Simulation summary

DD-r2SCAN + one-dimensional multiphonon theory with HSE06 coupling gives vanadium replacing In in cubic indium sesquioxide (at the In site with 6 O neighbors (average distance 2.19 Å), spin moment 0 μB in the +2 charge state and 1 μB in the +1 charge state) (remark: other routes probably dominate; such values missed their lab check badly, and real capture can be far faster) a direct multiphonon electron capture cross-section at room temperature, charge state +2 of 2.4e-17 cm².

HSE06 + one-dimensional multiphonon theory predicts that a Ga-on-N antisite defect in wurtzite gallium(III) nitride (total magnetic moment 0 μB for q = +4 and 1 μB for q = +3) (remark: one charge is never the lowest (negative U); other routes probably dominate; the repulsion is overstated; depends on where the coupling is taken; such values missed their lab check badly, and real capture can be far faster) has a hole capture cross section by direct multiphonon emission at room temperature for the defect in charge state +3 of 1.3e-22 cm², a hole capture cross section by direct multiphonon emission at 150 K for the defect in charge state +3 of 1.6e-24 cm², a hole capture cross section by direct multiphonon emission at 450 K for the defect in charge state +3 of 1.1e-21 cm², a direct multiphonon rate coefficient for hole capture at room temperature into the defect with initial charge q = +3 of 1.3e-15 cm³/s and an E_a(σ_p) near 300 K, q = +3 before capture of 0.15 eV.

r2SCAN + one-dimensional multiphonon theory with HSE06 coupling gives Co replacing Ga in indium gallium zinc oxide (InGaZnO4) (space group P2/m, No. 10) (cation-ordered structure, total magnetic moment 4 μB for q = 0 and 3 μB for q = -1) (remark: other routes probably dominate; such values missed their lab check badly, and real capture can be far faster) a direct multiphonon electron capture cross-section at room temperature, charge state 0 of 3.6e-20 cm².

DD-r2SCAN + one-dimensional multiphonon theory with HSE06 coupling predicts that H in an interstitial position paired with C replacing Si in beta-trisilicon tetranitride (total spin moment of 1 μB in the 0 charge state and 0 μB in the -1 charge state, with a metastable structure in the -1 charge state) (remark: one charge is never the lowest (negative U); it has rearranged away from the named sites; other routes probably dominate; depends on where the coupling is taken; such values missed their lab check badly, and real capture can be far faster) has a hole capture cross section by direct multiphonon emission at room temperature for the defect in charge state -1 of 2.2e-24 cm².